First-principles data

Within PBE0-D3(BJ)//ωB97X-D3(BJ), the product complex of the vapor-phase ligand redistribution MoO2Cl2 + AlH3 → MoH(O)2Cl + AlH2Cl (spin-zero state) (remark: not checked against measurements) is found to have a ΔH_298 with respect to the isolated reactants of -145.2 kJ/mol.